orthorhombic Al3GaAs3Sb [Pmm2, no. 25] by mBJ (remark: doubtful) → mean electron mass 0.20 m_e